Q: What does rev-vdW-DF2 give for atomic H adsorbed on Ru(0001) precovered with 1.3 chd per nm² (1.59 nm² cell, chd: 1,3-cyclohexadiene) (remark: the search may have missed a lower arrangement of the layer)?
A: The shortest bond from adsorbate H to surface Ru is 1.90 Å.